compound; symmetry; system; method; remark; result; measured
LaZrCo₂Ge₂ (lanthanum zirconium cobalt germanide); P3̄m1; -; DFT (r2SCAN); -; "a-axis length 4.213 Å; unit-cell edge length c 7.184 Å; mass per unit volume 7.418 g/cm3; mean distance to the closest neighbouring atom 2.589 Å"; -
Ba₃Hg₂Cd₂As₄ (barium mercury cadmium arsenide); P3̄m1; -; DFT (r2SCAN); without LO-TO splitting; highest-frequency Γ mode without LO–TO splitting 162 cm-1; -
scheelite-type ScVO4; I41/a; +0.75% biaxial strain in the (001) plane; PET-OMat-S (machine-learned potential); -; "ΔE vs. the undeformed cell 1.123 meV per atom; half-trace of the in-plane stress tensor (compression negative) 2.194 GPa"; -
Mg₂ScSn intermetallic; P4/mmm; at 4 GPa; LAK; -; "N(E) within ~0.2 eV of EF 0.323 states/eV per atom; Fermi-surface average of vF 7.298 10⁵ m/s"; -
Hf₂VTiN₄ (hafnium vanadium titanium nitride); Pmm2; -; PBEsol+DMFT; -; "maximum long-time d-shell magnetic moment in the paramagnetic phase 1.803 μ_B; maximum short-time (τ = 0) d-shell moment 2.353 μ_B"; -
NbBSe; R3̄m; +1.5% uniaxial strain along [1-100], other dimensions held; HSE06+D3(BJ); -; theoretical VBM–CBM gap 0.00 eV; -
Cd₄S₂SeTe; P4mm; -; DFT (LDA); without LO-TO splitting; highest-frequency Γ mode without LO–TO splitting 266 cm-1; -
Nb₃Pd intermetallic; Pm3̄n; -; DFT (r2SCAN); -; N(E) within ~0.2 eV of EF 1.211 states/eV per atom; -
MnZnO₂ (manganese zinc oxide); P4̄m2; -; PBEsol+DMFT; -; "maximum long-time d-shell magnetic moment in the paramagnetic phase 4.815 μ_B; maximum short-time (τ = 0) d-shell moment 4.834 μ_B"; -
MgHfIrAl; F-43m; -; vdW-DF3-opt1; -; theoretical direct gap Eg,dir 1.306 eV; -
CsNa₂RhCl₆ (cesium sodium rhodium chloride); R3̄; -; DD-RSH-CAM; -; theoretical direct gap Eg,dir 6.805 eV; -
Ba2ZnSn; Fm-3m; -; DFT (r2SCAN); without LO-TO splitting; highest-frequency Γ mode without LO–TO splitting 95 cm-1; -
MgHfRuPt intermetallic; F4̄3m; -; rSCAN; -; N(E) within ~0.2 eV of EF 0.126 states/eV per atom; -
CoRhAg₂Te₈ (cobalt rhodium silver telluride); C2/m; -; PBEsol+DMFT; -; "maximum long-time d-shell magnetic moment in the paramagnetic phase 0.103 μ_B; maximum short-time (τ = 0) d-shell moment 1.345 μ_B; mass enhancement factor 1.075"; -
γ-MoC; P6̄m2; -; PET-OMAD-S (machine-learned potential); -; compression modulus 324 GPa; -
LiI; P-3m1; -0.5% uniaxial strain along [1-100]; HSE06+D3; -; theoretical VBM–CBM gap 5.22 eV; unstrained LiI (Fm-3m): band gap = 6.0 eV
Ag₈SeF₆; R3̄; -; DFT-PBEsol; -; minimum optical phonon frequency ω_min at the Γ point (imaginary modes negative) -30.34 cm-1; -
Ca2SeH2; I4/mmm; -; BEEF-vdW; without LO-TO splitting; highest-frequency Γ mode without LO–TO splitting 1005 cm-1; -
Heusler MnCo2Sb; Fm-3m; -; HSEsol; -; "N(E) within ~0.2 eV of EF 0.161 states/eV per atom; spin polarization ratio near the Fermi energy 78.12 %; largest on-site spin moment 3.816 μ_B"; -
ZnHfSiO₅; C2/c; -; optB86b-vdW+U; doubtful; reciprocal of the direction-averaged inverse hole effective mass 3.208 m0; -
PdNi2Al3; P4/mmm; -; r2SCAN+rVV10; -; N(E) within ~0.2 eV of EF 0.373 states/eV per atom; -
MgAl₂GeO₆; R3; -; SevenNet-l3i5 (machine-learned potential); -; enthalpy of formation -2.55 eV atom⁻¹; -
Nb2CrFe; Fm-3m; -; hybrid DFT (HSE06); -; minimum optical phonon frequency ω_min at the Γ point (imaginary modes negative) 233.1 cm-1; -
TiVB4; P6/mmm; -; DFT-PBEsol; -; (ρλ)_c 10.25 10⁻¹⁶ Ω m²; -
Ba₂CuN₂ (barium copper nitride); I4/mmm; on the lattice of Ca2CuN2; rev-vdW-DF2; -; theoretical VBM–CBM gap 0.00 eV; -
In₅P₂AsSb₂; R3m; -; DFT (r2SCAN); -; "a-axis length 4.387 Å; unit-cell edge length c 53.92 Å; mass per unit volume 5.291 g/cm3; mean distance to the closest neighbouring atom 2.636 Å"; -
KRbMg2P2; P4mm; -; hybrid DFT (HSE06); -; theoretical VBM–CBM gap 2.33 eV; -
LaAgSi (lanthanum silver silicide); I4₁md; +2.4% biaxial strain in the (001) plane; DFT (r2SCAN); -; cell volume per atom 24.5 Å³/atom; -
Ra₄AsP₃H₄; R3m; -; DFT-PBEsol; -; compression modulus 32 GPa; -
Zr₃VCN; Imm2; -; hybrid DFT (HSE06); -; theoretical VBM–CBM gap 0.00 eV; -
Ba₈P₄SO; C2/m; -; MACE-MPA-0 (machine-learned potential); -; cell volume per atom 35.3 Å³/atom; -
MgHf₃C₄ (magnesium hafnium carbide); Pm3̄m; -; hybrid DFT (HSE06); -; theoretical VBM–CBM gap 0.00 eV; -